{"compound": "Nb4S3Se5", "space_group": "P3m1, No. 156", "system": "+2.4% [1-100] uniaxial strain, lateral dimensions fixed", "method": "r²SCAN+D3(BJ)", "lowest optical phonon at the zone centre (negative if imaginary) [cm⁻¹]": 10.78}